Calculated properties

When the B_{Al}–Si_{Al} pair in AlN (charge 0, spin 1/2, about C1 symmetry, nucleus: Si with 4 N at 1.69 to 1.80 Å, part of the defect, 3.78 Å from the atom with the most spin) is calculated with r2SCAN on HSE06 geometries, the Voronoi atomic spin population ρ is 0.001 electrons.

We ran DD-PBE0 on HSE06 geometries on the Se_{P}–V_{P} pair in InP (charge +1, spin 1/2, about C1 symmetry, nucleus: P with 4 In at 2.54 to 2.57 Å, 6.46 Å from the atom with the most spin) (remark: this charge is never the stable one) and found that its Voronoi atomic spin population ρ is 0.060 electrons.